## Sn-substituted Pca2₁ Hf0.5Zr0.5O2, 6.25% of cation sites, epitaxially strained to the (001) plane of the polar phase at +2% biaxial strain, in its own lowest-energy orientation, single Hf15Zr15Sn2O64 SQS
r2SCAN+rVV10 results
average AIM (Bader) charge of Sn: 2.58 e
average AIM (Bader) charge of Hf: 2.73 e
average AIM (Bader) charge of Zr: 2.69 e
average AIM (Bader) charge of O: -1.35 e